{"formula": "BaTiF6", "sg": "R-3m", "xc": "vdW-DF-cx", "remark": "doubtful: it includes the strain energy of another functional's geometry", "formation energy from the elements [eV per atom]": -3.87}
{"formula": "LiNaRb2Te2", "sg": "P-4m2, no. 115", "xc": "HSE06", "electron band mass [m_e]": 0.24}
{"formula": "La2CaTe3 (10-10) surface", "sg": "P-3m1, no. 164", "case": "11.7-Å-thick slab", "xc": "r²SCAN+SOC", "surface energy σ [J m-2]": 0.98}
{"formula": "Ba2GeP2", "sg": "P2_1/c, no. 14", "case": "substitutional antimony impurity at the germanium site, site fraction 1/8", "xc": "r2SCAN", "a-axis lattice constant [angstrom]": 8.621, "lattice constant b [angstrom]": 9.636, "cell parameter along the c axis [angstrom]": 7.566, "mean dopant–neighbour distance over the 3 closest atoms [angstrom]": 2.578, "atomic volume change ΔΩ/Ω_0 [%]": 0.833}
{"formula": "FeLa2LiO6", "sg": "R-3, no. 148", "case": "substitutional yttrium impurity at the lanthanum site, site fraction 1/8", "xc": "r²SCAN+rVV10", "remark": "not the ground state", "substitution energy [eV]": 0.43}
{"formula": "Nb5Ta5C2N3", "sg": "P3m1, no. 156", "case": "substitutional germanium impurity at the carbon site (site 1 of 2), x_Ge = 16.7%", "xc": "r2SCAN", "density of states within about 0.4 eV of the Fermi energy [states/eV per atom]": 0.393}
{"formula": "Cu2V6TiTa3", "sg": "R3m, no. 160", "xc": "PET-OMAD-S (machine-learned potential)", "Voigt–Reuss–Hill shear modulus [GPa]": 64.63, "polycrystalline Young's modulus (Hill) [GPa]": 172.3, "maximum phonon frequency at Γ (simulation cell) [cm⁻¹]": 357.3, "mixing energy relative to Ti2V3Cu and Ta2V3Cu in the R-3m structure [meV atom⁻¹]": 1.681, "Poisson's ratio (Hill)": 0.333, "polycrystalline longitudinal sound velocity [km/s]": 5.071}
{"formula": "Al3Pd2Y", "sg": "P6/mmm, no. 191", "case": "neutral palladium vacancy, 54-atom host supercell, chemical potentials taken from the elemental phases", "xc": "MACE-MPA-0 (machine-learned potential)", "ΔE_f [eV]": 2.36}